Calculated properties

According to MACE-MPA-0 (machine-learned potential), BaSrSnTiO6 (Pmmm) (remark: doubtful: the cell and its end members may not have kept one structure) has an energy of mixing from Ba2SnTiO6 and Sr2SnTiO6 in the P4/mmm structure of 2.776 meV/atom.